Computed values

Within HSE, a neutral Hf<sub>W</sub> center in WTa<sub>2</sub>HfSi<sub>2</sub> in No. 42 (supercell size: 36 atoms) is found to have a density of electronic states g(E) within roughly 0.4 eV on either side of the Fermi level of 0.440 states/eV per atom.
Rh substituting for Ir in Ir4Cu3O12 in Im-3 (1 in 8) was studied in r2SCAN-L, where its density of electronic states g(E) within roughly 0.4 eV on either side of the Fermi level equals 0.747 states/eV per atom and its maximum site-projected spin moment equals 0.021 μB.
Within r2SCAN+rVV10, a Cd<sub>Au</sub> center in InAuNiRh in No. 216 (1 in every 8 substituted) is found to have a density of electronic states g(E) within roughly 0.4 eV on either side of the Fermi level of 0.518 states/eV per atom.
Ge substituting for Al in AuAl in P-6m2 (1 in 12) was studied in GGA-PBEsol, where its density of electronic states g(E) within roughly 0.4 eV on either side of the Fermi level equals 0.285 states/eV per atom.
A neutral Ir vacancy in Mo6IrCu in Pm-3 (32-atom cell) was studied in r²SCAN, where its density of electronic states g(E) within roughly 0.4 eV on either side of the Fermi level equals 0.896 states/eV per atom.
AuAg<sub>5</sub>La<sub>2</sub>Ca in No. 38 was studied in r2SCAN+D4+SOC, where its density of electronic states g(E) within roughly 0.4 eV on either side of the Fermi level equals 0.625 states/eV per atom.
Within TM, a neutral Ag<sub>i</sub> center in Ag<sub>7</sub>Pd<sub>2</sub>Ba<sub>3</sub> in No. 12 (supercell size: 36 atoms) is found to have a density of electronic states g(E) within roughly 0.4 eV on either side of the Fermi level of 0.469 states/eV per atom.
Ni2CuAl3 in P21/m was studied in WC, where its density of electronic states g(E) within roughly 0.4 eV on either side of the Fermi level equals 0.293 states/eV per atom.